DFT results

Compound	System	Theory	Remark	Result
an isolated pair of neutral Cu and Sr atoms	lowest electronic state found, relative to the separate atoms	scalar-relativistic r2SCAN	not checked against measurements	interaction energy (0.25 Å apart) 11159.2 eV; interaction energy (0.3 Å apart) 7250.6 eV; interaction energy (0.35 Å apart) 4823.8 eV; interaction energy (0.4 Å apart) 3365.0 eV; interaction energy (0.45 Å apart) 2408.4 eV; interaction energy (0.5 Å apart) 1754.7 eV
pair of neutral B and Se atoms in vacuum	most stable electronic state found, E = 0 for the dissociated atoms	scalar-relativistic CCSD(T)	not checked against measurements	interaction energy (1.4 Å apart) -1.193 eV; interaction energy (1.5 Å apart) -3.266 eV
pair of neutral Zn and As atoms in vacuum	most stable electronic state found, E = 0 for the dissociated atoms	scalar-relativistic MP2	not checked against measurements	interaction energy (1.1 Å apart) 63.18 eV; interaction energy (1.2 Å apart) 39.84 eV; interaction energy (1.3 Å apart) 25.41 eV; interaction energy (1.4 Å apart) 16.21 eV; interaction energy (1.5 Å apart) 10.26 eV; interaction energy (1.6 Å apart) 6.385 eV
pair of neutral Na and Re atoms in vacuum	most stable electronic state found, E = 0 for the dissociated atoms	scalar-relativistic ωB97M-V	not checked against measurements; lacks spin-orbit coupling, which matters here	interaction energy (2.6 Å apart) 0.152 eV
pair of neutral Nb and Ru atoms in vacuum	most stable electronic state found, E = 0 for the dissociated atoms	scalar-relativistic LDA	not checked against measurements	interaction energy (0.7 Å apart) 870.1 eV; interaction energy (0.8 Å apart) 513.7 eV; interaction energy (0.9 Å apart) 298.3 eV; interaction energy (1 Å apart) 173.2 eV; interaction energy (1.1 Å apart) 100.2 eV; interaction energy (1.2 Å apart) 56.55 eV
pair of neutral He and Zn atoms in vacuum	most stable electronic state found, E = 0 for the dissociated atoms	scalar-relativistic Hartree-Fock	not checked against measurements	interaction energy (1.2 Å apart) 6.168 eV; interaction energy (1.3 Å apart) 4.460 eV; interaction energy (1.4 Å apart) 3.329 eV; interaction energy (1.5 Å apart) 2.549 eV; interaction energy (1.6 Å apart) 1.990 eV; interaction energy (1.8 Å apart) 1.252 eV
pair of neutral P and Au atoms in vacuum	most stable electronic state found, E = 0 for the dissociated atoms	scalar-relativistic r2SCAN	not checked against measurements	interaction energy (1.2 Å apart) 49.42 eV; interaction energy (1.3 Å apart) 30.17 eV; interaction energy (1.4 Å apart) 17.84 eV; interaction energy (1.5 Å apart) 9.850 eV; interaction energy (1.6 Å apart) 4.683 eV; interaction energy (1.8 Å apart) -0.658 eV
pair of neutral S and Pt atoms in vacuum	most stable electronic state found, E = 0 for the dissociated atoms	scalar-relativistic ωB97M-V	not checked against measurements	interaction energy (0.7 Å apart) 569.3 eV; interaction energy (0.8 Å apart) 345.9 eV; interaction energy (0.9 Å apart) 210.0 eV
pair of neutral Sc and Rb atoms in vacuum	most stable electronic state found, E = 0 for the dissociated atoms	scalar-relativistic CCSD(T)	not checked against measurements	interaction energy (2.6 Å apart) 1.001 eV; interaction energy (2.8 Å apart) 0.677 eV; interaction energy (3 Å apart) 0.489 eV
pair of neutral Ti and Zn atoms in vacuum	most stable electronic state found, E = 0 for the dissociated atoms	scalar-relativistic CCSD(T)	not checked against measurements	interaction energy (0.2 Å apart) 11987.3 eV; interaction energy (0.25 Å apart) 7279.3 eV; interaction energy (0.3 Å apart) 4695.6 eV; interaction energy (0.35 Å apart) 3202.2 eV; interaction energy (0.4 Å apart) 2285.1 eV; interaction energy (0.45 Å apart) 1634.4 eV
pair of neutral K and Ru atoms in vacuum	most stable electronic state found, E = 0 for the dissociated atoms	scalar-relativistic PBE0	not checked against measurements	interaction energy (0.25 Å apart) 8840.7 eV; interaction energy (0.3 Å apart) 5875.6 eV; interaction energy (0.35 Å apart) 4041.9 eV; interaction energy (0.4 Å apart) 2803.0 eV; interaction energy (0.45 Å apart) 2011.3 eV; interaction energy (0.5 Å apart) 1483.6 eV
pair of neutral Mo and Re atoms in vacuum	most stable electronic state found, E = 0 for the dissociated atoms	scalar-relativistic ωB97M-V	not checked against measurements; lacks spin-orbit coupling, which matters here	interaction energy (1.1 Å apart) 131.0 eV; interaction energy (1.2 Å apart) 77.17 eV; interaction energy (1.3 Å apart) 44.31 eV; interaction energy (1.4 Å apart) 24.32 eV; interaction energy (1.5 Å apart) 12.40 eV; interaction energy (1.6 Å apart) 5.555 eV
an isolated pair of neutral Mn and Re atoms	lowest electronic state found, relative to the separate atoms	scalar-relativistic Hartree-Fock	not checked against measurements; lacks spin-orbit coupling, which matters here	interaction energy (1 Å apart) 135.9 eV; interaction energy (1.1 Å apart) 84.03 eV; interaction energy (1.2 Å apart) 53.54 eV; interaction energy (1.3 Å apart) 35.18 eV; interaction energy (1.4 Å apart) 24.56 eV; interaction energy (1.5 Å apart) 17.90 eV
pair of neutral V and Ta atoms in vacuum	most stable electronic state found, E = 0 for the dissociated atoms	scalar-relativistic LDA	not checked against measurements; lacks spin-orbit coupling, which matters here	interaction energy (1.6 Å apart) -1.971 eV; interaction energy (1.8 Å apart) -4.990 eV; interaction energy (2 Å apart) -5.324 eV
pair of neutral Cs and Pt atoms in vacuum	most stable electronic state found, E = 0 for the dissociated atoms	scalar-relativistic CCSD(T)	not checked against measurements; lacks spin-orbit coupling, which matters here	interaction energy (1.2 Å apart) 139.3 eV; interaction energy (1.3 Å apart) 88.28 eV; interaction energy (1.4 Å apart) 55.76 eV; interaction energy (1.5 Å apart) 34.77 eV; interaction energy (1.6 Å apart) 21.11 eV; interaction energy (1.8 Å apart) 6.451 eV
pair of neutral K and Co atoms in vacuum	most stable electronic state found, E = 0 for the dissociated atoms	scalar-relativistic Hartree-Fock	not checked against measurements	interaction energy (0.2 Å apart) 9689.8 eV; interaction energy (0.25 Å apart) 6032.2 eV; interaction energy (0.3 Å apart) 3894.2 eV; interaction energy (0.35 Å apart) 2606.3 eV; interaction energy (0.4 Å apart) 1818.0 eV; interaction energy (0.45 Å apart) 1319.5 eV
pair of neutral Mo and Sb atoms in vacuum	most stable electronic state found, E = 0 for the dissociated atoms	scalar-relativistic LDA	not checked against measurements	interaction energy (0.8 Å apart) 600.9 eV; interaction energy (0.9 Å apart) 373.8 eV; interaction energy (1 Å apart) 242.1 eV; interaction energy (1.1 Å apart) 159.8 eV; interaction energy (1.2 Å apart) 106.0 eV; interaction energy (1.3 Å apart) 70.33 eV
an isolated pair of neutral Ar and In atoms	lowest electronic state found, relative to the separate atoms	scalar-relativistic r2SCAN	not checked against measurements	interaction energy (0.6 Å apart) 939.6 eV; interaction energy (0.7 Å apart) 556.2 eV; interaction energy (0.8 Å apart) 336.6 eV; interaction energy (0.9 Å apart) 213.5 eV; interaction energy (1 Å apart) 141.3 eV; interaction energy (1.1 Å apart) 96.29 eV
pair of neutral Se and Kr atoms in vacuum	most stable electronic state found, E = 0 for the dissociated atoms	scalar-relativistic CCSD(T)	not checked against measurements	interaction energy (3.25 Å apart) 0.066 eV; interaction energy (3.5 Å apart) 0.011 eV
pair of neutral Cl and Lu atoms in vacuum	most stable electronic state found, E = 0 for the dissociated atoms	scalar-relativistic CCSD(T)	not checked against measurements	interaction energy (1.2 Å apart) 54.84 eV; interaction energy (1.3 Å apart) 35.44 eV; interaction energy (1.4 Å apart) 22.27 eV; interaction energy (1.5 Å apart) 13.20 eV; interaction energy (1.6 Å apart) 6.832 eV; interaction energy (1.8 Å apart) -0.740 eV
pair of neutral Ti and W atoms in vacuum	most stable electronic state found, E = 0 for the dissociated atoms	scalar-relativistic PBE0	not checked against measurements; lacks spin-orbit coupling, which matters here	interaction energy (1.6 Å apart) 1.927 eV; interaction energy (1.8 Å apart) -1.445 eV; interaction energy (2 Å apart) -2.133 eV
an isolated pair of neutral Mn and W atoms	lowest electronic state found, relative to the separate atoms	scalar-relativistic Hartree-Fock	not checked against measurements; lacks spin-orbit coupling, which matters here	interaction energy (1.6 Å apart) 11.83 eV; interaction energy (1.8 Å apart) 6.306 eV; interaction energy (2 Å apart) 3.284 eV
pair of neutral Mn and Ni atoms in vacuum	most stable electronic state found, E = 0 for the dissociated atoms	scalar-relativistic LDA	not checked against measurements	interaction energy (1.2 Å apart) 20.11 eV; interaction energy (1.3 Å apart) 10.81 eV; interaction energy (1.4 Å apart) 4.932 eV; interaction energy (1.5 Å apart) 1.257 eV; interaction energy (1.6 Å apart) -0.962 eV; interaction energy (1.8 Å apart) -2.976 eV
pair of neutral Ar and Ni atoms in vacuum	most stable electronic state found, E = 0 for the dissociated atoms	scalar-relativistic ωB97M-V	not checked against measurements	interaction energy (0.2 Å apart) 9517.9 eV; interaction energy (0.25 Å apart) 5930.4 eV; interaction energy (0.3 Å apart) 3831.6 eV; interaction energy (0.35 Å apart) 2565.8 eV; interaction energy (0.4 Å apart) 1789.6 eV; interaction energy (0.45 Å apart) 1298.1 eV